Crystal; Symmetry; Case; expt.; Method; Result
NbCu5; Cmmm; -; -; r²SCAN; density of states within about 0.2 eV of the Fermi energy 0.370 states/eV per atom
TaAu5; P4/mmm; -; -; HSEsol+SOC; calculated VBM–CBM gap 0.00 eV
In2AlGaTe4; I-42m; -; -; HISS; calculated VBM–CBM gap 0.34 eV
Ag10InSn; C2/m; -; -; HSE; "density of states within about 0.4 eV of the Fermi energy 0.228 states/eV per atom; E_mix (ref. Ag5Sn and Ag5In, both Cmmm) -0.781 meV per atom"
4H-ZnS; -; -; band gap = 3.85 eV (4H); HSE; calculated VBM–CBM gap 3.42 eV
Ta4WV; P4/mmm; -; -; PET-OMat-S (machine-learned potential); "elastic modulus C44 26.60 GPa; Poisson's ratio from the Hill-averaged bulk and shear moduli 0.412; longitudinal acoustic velocity (polycrystalline average) 3.958 km/s; polycrystalline transverse sound velocity 1.532 km/s; Debye temperature from elastic wave velocities 200.6 K"
Mg2Zn2HfSnO8; C2/m; -; -; GGA-PBEsol; average electron effective mass 0.30 mₑ
AlIn3P3Sb; Pm; uniaxial [100] strain of +1.2%; -; PET-MAD-S 1.6 (machine-learned potential); lowest zone-center optical phonon frequency (negative if imaginary) 50.21 cm⁻¹
Zn4As2IBr; I-4; -1.6% biaxial strain in the (100) plane; -; evGW0@r2SCAN; calculated Eg^dir 2.502 eV
Ti2Pd2GeSi; R3m; -; -; GGA-PBEsol; bulk modulus 154 GPa
CaYbCo4Ge4; Cmmm; -; -; HSE; formation energy from the elements -0.26 eV per atom
BeCdSe2; Pmn21; -; -; HSE; formation energy from the elements -0.79 eV per atom